Calculated properties

At the r²SCAN level, HgSe₂ (space group P3₁21, No. 152) shows a shear modulus of 10 GPa and a Young's modulus of 25 GPa. According to r2SCAN with independent particles and HSE06's gap, at 589 nm, Sb₄B₂O₉ (space group P2₁, No. 4) (gap: HSE06, wavelength: 589, thickness: 500) has a refractive index at 589 nm, if that lies below the direct gap of 1.71 and a birefringence at 589 nm, if that lies below the direct gap of 0.178.